Computed values

LDA gives SnCd2Cs2Te4 in #12 (-2% uniaxial strain along [100]) an energy difference ΔE with respect to the unstrained lattice of 1.887 meV/atom and a uniaxial tensile stress (negative in compression) of -0.882 GPa.

MACE-MPA-0 (machine-learned potential) gives Ga2Zn2O5 in #160 (+3% biaxial strain in the (10-10) plane, other dimensions held) an energy difference ΔE with respect to the unstrained lattice of 19.85 meV/atom and an average in-plane normal stress (+ tensile, − compressive) of 8.619 GPa.

r²SCAN-L predicts that ordered Cd0.5Hg0.5S in #122 (+1% biaxial strain in the (100) plane) has an energy difference ΔE with respect to the unstrained lattice of 0.483 meV/atom and an average in-plane normal stress (+ tensile, − compressive) of 0.371 GPa.

r²SCAN predicts that MgSnO3 in P21/m (-2.4% uniaxial strain along [010], other dimensions held) has an energy difference ΔE with respect to the unstrained lattice of 6.405 meV/atom and a uniaxial tensile stress (negative in compression) of -6.683 GPa.